{"formula": "rhombohedral YOF", "case": "Si substituting for O (SiO)", "xc": "r²SCAN", "remark": "this charge state isn't settled", "displacement of the Si atom from the lattice site (charge +2) [Å]": 2.00}